Cu3TaAs2I2 [Cmm2] by PBEsol (remark: without LO-TO splitting) => highest-frequency Γ mode without LO–TO splitting 271 cm-1